First-principles data

| Formula | Symmetry | Method | Long-wavelength limit of the optical refractive index n_∞ | ε_∞ | Index of refraction n for 589 nm light | Δn (long-wavelength limit) | Δn at 589 nm | Abbe's number |
|---|---|---|---|---|---|---|---|---|
| C12H12N2O4S2 | C2/c | r²SCAN+rVV10 shifted to the HSE06 gap | 1.82 | 3.31 | 1.88 | 0.408 | 0.482 | 16 |